Simulation summary

compound & space group & system & functional & remark & lattice thermal conductivity at 200 K [W/(m K)] & lattice thermal conductivity at 400 K [W/(m K)] & lattice thermal conductivity at 600 K [W/(m K)] \\
\hline
3C-GaP & - & O$_\text{P}$ center, charge state -1, free-carrier scattering neglected, defect concentration 1 × 10²⁰ cm⁻³ & r2SCAN + T-matrix and Boltzmann transport & this method missed its lab check on dopants that give free carriers; the defect's scattering is probably a little low & 56.3 & 31.5 & 22.6 \\
GaInO$_{4}$Zn & R3m & P$_\text{O}$ center, direction-averaged, ordered crystal model, O site in a 3 Ga/1 Zn coordination shell, defect charge q = -1, N$_{def}$ = 1×10^20 cm^-3, phonon-electron scattering omitted & PBEsol (partly with r2SCAN force constants) + T-matrix and Boltzmann transport & the same calculation in r2SCAN missed its lab check on dopants that give free carriers; the defect's scattering is probably a little low; the real, disordered material conducts heat much less well & 24.3 & 11.9 & 8.05 \\